Computed values

formula; system; theory; remark; energy of the proposed path's top less that on the clean surface, both relative to the gas [eV]
O2(ad) → 2 O(ad) on Ir(211) (EtCp precoverage: 1.6 nm⁻²); periodic surface cell of 1.82 square nanometres; r2SCAN+rVV10//rev-vdW-DF2; "the same calculation in rev-vdW-DF2 missed its lab check on clean surfaces' barriers; no saddle was found on the path; the clean surface's cell may differ in width"; -0.14